Simulation summary

* P63/mmc Re(10-10) on C2/c LiTa3O8(010): r2SCAN+rVV10 shortest film–substrate distance 2.11 Å, dipole potential step across the interface 0.303 eV
* Ru(0001)/Li₃PO₄(010) (lithiophosphate type) interface: r2SCAN+rVV10 vertical distance across the interface 2.38 Å
* ZrSi₂(010) grown on orthorhombic SrZrO₃(010): r2SCAN+rVV10 (remark: this method failed a lab check: work of separation) work of separation per unit area 1.78 J/m2
* P63cm GdInO3(10-10) on Fm-3m ScN(100): r2SCAN+rVV10 with HSE06 band edges (remark: 4f levels left out) VBO (GdInO₃ relative to ScN) -2.35 eV, CBO (GdInO₃ relative to ScN) 0.272 eV
* P-3m1 Sb2Te(0001) on P63mc ZnS(0001)A [4H polytype]: r2SCAN+rVV10 with HSE06 band edges (remark: this method failed a lab check: a barrier's change between two metals on one substrate) Schottky barrier height for electrons 1.42 eV, Schottky barrier height for holes 2.02 eV
* Pnma Bi2S3(100) on I41/amd TiO2(112): r2SCAN+rVV10 work of separation per unit area 0.334 J/m2, shortest film–substrate distance 2.59 Å, dipole potential step across the interface -0.606 eV
* Mo₃B₂(110) grown on Cu(110), lattice match 3: r2SCAN+rVV10 work of separation per unit area 4.25 J/m2, shortest film–substrate distance 2.10 Å, work function of Mo₃B₂ minus that of Cu 0.517 eV
* WS2 on BiOI: r2SCAN+rVV10 with HSE06 band edges (remark: this method failed a lab check: barrier for holes) VBO (BiOI relative to WS₂) -0.938 eV